According to r2SCAN meta-GGA, Be<sub>6</sub>AsP<sub>3</sub> [P-3m1, No. 164] has a density of 2.66 g/cm³, an energy above competing phases of 80 meV/atom and a cohesive energy of 3.80 eV/atom.
According to r2SCAN+rVV10, GaCl<sub>2</sub>F [Immm, No. 71] has a formation energy of -1.88 eV per atom.
At the r2SCAN meta-GGA level, SnCs<sub>4</sub>Ge<sub>8</sub> [P1, No. 1] shows a density of 4.04 g/cm³, an energy above competing phases of 13 meV/atom and a cohesive energy of 3.05 eV/atom.
According to r2SCAN meta-GGA, TiP-type HfAs(10-12) has a work function of 3.54 eV.
At the r2SCAN meta-GGA level, GaAg<sub>3</sub>BaSe<sub>4</sub> [I222, No. 23] shows a formation energy of -0.83 eV per atom.
According to r2SCAN meta-GGA, Mn<sub>4</sub>C<sub>3</sub>N [P-43m, No. 215] has a net magnetic moment of 1.12 μB per atom.
According to r2SCAN+rVV10, YIF<sub>8</sub> [P2<sub>1</sub>, No. 4] has a formation energy of -2.80 eV per atom.
According to r2SCAN+rVV10, Cu3BeTe4 [I-42m] has a bulk modulus of 64 GPa.
According to HSE06 hybrid DFT, Fe2AlVO6 [R3] has a net magnetic moment of 0.80 μB per atom.
At the r2SCAN+U+rVV10 level, Co<sub>2</sub>ClF<sub>3</sub> [C2/m, No. 12] shows a volume of 14.2 Å³ per atom.
At the r2SCAN meta-GGA level, CoNb<sub>2</sub>C<sub>2</sub> [I4/mmm, No. 139] shows a bulk modulus of 243 GPa.
At the r2SCAN meta-GGA level, AlTi<sub>2</sub>Ho [I4/mmm, No. 139] (remark: 4f moments left out; the magnetic order is undecided) shows a net magnetic moment of 0.13 μB per atom.